First-principles data

intermetallic Ca2Pt2Ga [C2/m, No. 12] by r²SCAN => mean density of states in a window of roughly ±0.4 eV centred on EF 0.403 states/eV per atom, Γ-point frequency of the computational cell's topmost phonon branch 235.4 1/cm
vanadium sulfide VS2 [P42/mnm, No. 136] by HSE12s => mean density of states in a window of roughly ±0.4 eV centred on EF 0.527 states/eV per atom
lithium rhodium lead silicide Li4Rh4PbSi3 [I4mm, No. 107] by r²SCAN => mean density of states in a window of roughly ±0.4 eV centred on EF 0.217 states/eV per atom
intermetallic Pt2Pd3Li [P4/mmm, No. 123] by r2SCAN+SOC => mean density of states in a window of roughly ±0.4 eV centred on EF 1.054 states/eV per atom